Q: What does LDA + Kubo-Greenwood on PBEsol geometries give for randomly placed P atoms on W sites in W [Im-3m] (12.0 per 100 lattice sites, atoms at rest, averaged over directions) (remark: not checked against measurements; spin-orbit coupling, which is left out, would probably raise it)?
A: The residual resistivity is 101 μΩ cm and the residual resistivity per defect concentration is 8.4 μΩ cm per % of sites.

Task: estimate the r2SCAN + Kubo-Greenwood on PBEsol geometries result for Al randomly substituted for Ru in Ru2Al3 [I4/mmm] (12.0 per 100 lattice sites, or 30% of the Ru sites, atoms at rest, averaged over directions) (remark: not checked against measurements; the true value may be far higher, owing to localization).
Answer: residual resistivity 354 μΩ cm and residual resistivity per defect concentration 30 μΩ cm per % of sites

Q: What does PBEsol + Kubo-Greenwood give for Al randomly substituted for Nb in Al3Nb [I4/mmm] (D022 structure, 12.0 per 100 lattice sites, or 48% of the Nb sites, atoms at rest, averaged over directions) (remark: not checked against measurements; unreliable and perhaps mostly an artifact, as the method gives even the perfect crystal a sizable resistivity; the host has few or slow carriers, so it may be off severalfold; a cell changed shape, which a film might not allow)?
A: The residual resistivity is 116 μΩ cm and the residual resistivity per defect concentration is 9.7 μΩ cm per % of sites.

Task: estimate the PBEsol + Kubo-Greenwood result for randomly placed Al vacancies in RuAl [Pm-3m] (2.8 per 100 lattice sites, or 6% of the Al sites, atoms at rest, averaged over directions) (remark: not checked against measurements; run without spin, though such a defect may be magnetic).
Answer: residual resistivity 16.9 μΩ cm and residual resistivity per defect concentration 6.0 μΩ cm per % of sites

Q: What does r2SCAN + Kubo-Greenwood on PBEsol geometries give for randomly distributed Al vacancies in CuAl2 [I4/mcm] (2.9 per 100 lattice sites, or 4% of the Al sites, atoms at rest, averaged over directions) (remark: not checked against measurements)?
A: The residual resistivity is 14.0 μΩ cm and the residual resistivity per defect concentration is 4.9 μΩ cm per % of sites.

Q: What does r2SCAN + Kubo-Greenwood on PBEsol geometries give for Si randomly substituted for Ti in TiN [Fm-3m] (2.9 per 100 lattice sites, or 6% of the Ti sites, atoms at rest, averaged over directions) (remark: not checked against measurements)?
A: The residual resistivity is 28.2 μΩ cm and the residual resistivity per defect concentration is 9.8 μΩ cm per % of sites.

Task: estimate the r2SCAN + Kubo-Greenwood on PBEsol geometries result for randomly located carbon interstitial defects (C_i) in CoSi2 [Fm-3m] (12.1 per 100 lattice sites, begun on the site that a DFT search chose, atoms at rest, averaged over directions) (remark: not checked against measurements; the interstitials may not be on their most stable site; another site could change it twofold or more; the lattice partly rebuilt itself on relaxing; some light atoms bonded to each other; not fully relaxed).
Answer: residual resistivity 150 μΩ cm and residual resistivity per defect concentration 12 μΩ cm per % of sites

Task: estimate the PBEsol + Kubo-Greenwood result for randomly distributed Y vacancies in YSi [Cmcm] (6.2 per 100 lattice sites, or 12% of the Y sites, atoms at rest, averaged over directions) (remark: not checked against measurements).
Answer: residual resistivity 160 μΩ cm and residual resistivity per defect concentration 26 μΩ cm per % of sites

Task: estimate the PBEsol + Kubo-Greenwood result for randomly placed Mo vacancies in Mo5Si3 [I4/mcm] (6.2 per 100 lattice sites, or 10% of the Mo sites, atoms at rest, averaged over directions) (remark: not checked against measurements).
Answer: residual resistivity 143 μΩ cm and residual resistivity per defect concentration 23 μΩ cm per % of sites

Task: estimate the PBEsol + Kubo-Greenwood result for chemical (antisite) disorder in NiAl [Pm-3m] (long-range order parameter 0.75, where 1 is ordered and 0 random, atoms at rest, averaged over directions) (remark: not checked against measurements).
Answer: residual resistivity 36.3 μΩ cm

Task: estimate the LDA + Kubo-Greenwood on PBEsol geometries result for randomly distributed Ir vacancies in IrAl [Pm-3m] (6.1 per 100 lattice sites, or 12% of the Ir sites, atoms at rest, averaged over directions) (remark: not checked against measurements; over 15% unsure, as the sampled cells differ; spin-orbit coupling, which is left out, would probably raise it).
Answer: residual resistivity 76.9 μΩ cm and residual resistivity per defect concentration 13 μΩ cm per % of sites

Task: estimate the r2SCAN + Kubo-Greenwood on PBEsol geometries result for Cl randomly substituted for N in Ta2N [P-3m1] (12.1 per 100 lattice sites, or 36% of the N sites, atoms at rest, averaged over directions) (remark: not checked against measurements; the lattice partly rebuilt itself on relaxing; a cell changed shape, which a film might not allow; not fully relaxed).
Answer: residual resistivity 169 μΩ cm and residual resistivity per defect concentration 14 μΩ cm per % of sites

Q: What does LDA + Kubo-Greenwood on PBEsol geometries give for randomly distributed Pd vacancies in PdAl [P213] (6.2 per 100 lattice sites, or 12% of the Pd sites, atoms at rest, averaged over directions) (remark: not checked against measurements)?
A: The residual resistivity is 48.3 μΩ cm and the residual resistivity per defect concentration is 7.7 μΩ cm per % of sites.

Q: What does LDA + Kubo-Greenwood on PBEsol geometries give for amorphous W80O20 (melt-quenched, atoms at rest) (remark: the same calculation in r2SCAN missed its lab check on glasses; a learned potential made the glass)?
A: The residual resistivity is 161 μΩ cm.

Q: What does r2SCAN + Kubo-Greenwood on PBEsol geometries give for randomly located nitrogen interstitial defects (N_i) in RhAl [Pm-3m] (11.8 per 100 lattice sites, atoms at rest, averaged over directions) (remark: not checked against measurements; a cell changed shape, which a film might not allow; not fully relaxed)?
A: The residual resistivity is 203 μΩ cm and the residual resistivity per defect concentration is 17 μΩ cm per % of sites.

Q: What does r2SCAN + Kubo-Greenwood on PBEsol geometries give for Zr randomly substituted for Al in Al3Zr [Pm-3m] (5.8 per 100 lattice sites, or 8% of the Al sites, atoms at rest, averaged over directions) (remark: not checked against measurements)?
A: The residual resistivity is 101 μΩ cm and the residual resistivity per defect concentration is 18 μΩ cm per % of sites.